PBEsol predicts that the (10-10) facet of Ti5Si3C (space group P63/mcm) has an E_surf of 2.27 J/m².

HSE06+D3 gives struvite-type RbMgAsO4·6H2O an average volume per atom of 9.7 Å³/atom.